Computed values

Within r2SCAN meta-GGA, an O atom (bonded to 1 In, 1 Ga and 2 Zn; 3.31 Å from the defect) at interstitial H (charge +1; as a hydroxyl; nearest metals Ga at 2.5 Å, Zn at 2.5 Å, Zn at 2.9 Å, In at 3.1 Å and In at 3.4 Å) in InGaZnO4 (amorphous, low density, 5.24 g/cm³) (remark: not checked against measurements; a learned potential made the glass; without the cell's charged background, about 0.2 eV higher per unit of positive charge; with the core hole its sign may differ) is found to have an initial-state contribution to the O 1s binding energy shift from the average over O atoms in the defect-free film of -0.10 eV and an O 1s binding energy shift without final-state effects, relative to the same atom in the absence of the defect of -0.22 eV.